Simulation summary

When RuW4 in I4/mmm, no. 139 is calculated with HSE06, the DOS within ~0.2 eV of EF is 0.919 states/eV per atom.

We ran r2SCAN on In2Co2Sr in I4/mmm, no. 139 and found that its DOS within ~0.2 eV of EF is 0.418 states/eV per atom.